First-principles data

polar orthorhombic (Pca21) HfO2 with Gd on 6.25% of the cation sites, Si on 3.12% of the cation sites and compensating vacancies on 1.56% of the O sites, stress-free, one quasi-random Hf29Gd2SiO63 cell, uniform polarization reversal through the tetragonal structure | r2SCAN+rVV10 | mean anion–cation relative displacement: 0.492 Å | effective charge of an anion over its travel: -1.95 e